DFT results

With DFT (PBEsol), we obtain for Ga$_2$InP$_3$ (Imm2, #44) ((001)-plane biaxial strain: +2%) a calculated min. direct gap of 1.045 eV.
Calculations on Hf$_2$BaSrO$_6$ (P4/mmm, #123) with DFT (LDA) yield a calculated min. direct gap of 3.828 eV.
With GLLB-SC, we obtain for CdCaS$_2$O$_8$ (Amm2, #38) a calculated min. direct gap of 6.894 eV.
With DFT (PBE), we obtain for CaZnO2 (P3m1) a calculated min. direct gap of 1.437 eV.
With B3LYP, we obtain for Y2ScAlO6 (P-6m2) (on the lattice of La2ScAlO6) a calculated min. direct gap of 5.035 eV.
With PBE0, we obtain for Ca3P2 (P-3m1) (+1% uniaxial strain along [11-20]) a calculated min. direct gap of 2.928 eV.
Calculations on Zn$_2$CdMgO$_4$ (Cm, #8) with DFT (LDA) yield a calculated min. direct gap of 0.718 eV.
With B3LYP, we obtain for BiCuSeO (P4/nmm) (at 16 GPa) a calculated min. direct gap of 2.355 eV.
With GFN1-xTB (tight binding), we obtain for Mo$_2$W$_2$SSe$_7$ (Cm, #8) a calculated min. direct gap of 1.425 eV.
Calculations on Ruddlesden-Popper SnBa$_2$O$_4$ (under biaxial strain of -3.6% in the (001) plane, other dimensions fixed) with PBE0@PBE yield a calculated min. direct gap of 5.672 eV.
With DFT (PBEsol), we obtain for Sr2Bi2O5 (P21/c) (on the lattice of Ba2Bi2O5) a calculated min. direct gap of 1.942 eV.
With GW (G0W0@LDA), we obtain for lonsdaleite Si (+0.8% uniaxial deformation along [0001]) a calculated min. direct gap of 1.685 eV. In experiments on unstrained Si (Fd-3m), the smallest direct gap is 3.4 eV (298 K, at Γ).